| formula | space group | theory | calculated band gap [eV] |
|---|---|---|---|
| NiCdBi8 | C222 | GGA-PBEsol | 0.00 |